Y2Ir3ZnGa4 [P-4m2] | r2SCAN | absorption cross section per unit volume of a small sphere in water from 400 to 700 nm: 20 μm²/μm³ | absorption cross section per unit volume of a small sphere in water from 700 to 1350 nm: 4.9 μm²/μm³
Al<sub>3</sub>Ag<sub>3</sub>Sr [P2<sub>1</sub>/m] | r2SCAN | absorption cross section per unit volume of a small sphere in water from 400 to 700 nm: 14 μm²/μm³ | absorption cross section per unit volume of a small sphere in water from 700 to 1350 nm: 4.2 μm²/μm³